In₄AsN₃ (P4̄3m), +1.5% uniaxial strain along [001], other dimensions held by DFT-LDA => computed band gap 0.0 eV